formula & symmetry & theory & result \\
\hline
Rb2S & Pnma & r2SCAN & net spin moment 0.00 μB per atom \\
CuBa₂O₂Se & P4/mmm, No. 123 & r2SCAN & mass per unit volume 6.18 g/cm³; energy above the lowest-energy combination of other phases 18 meV atom⁻¹; cohesive energy 4.72 eV/atom; density of states at the Fermi energy 0.14 per eV per atom \\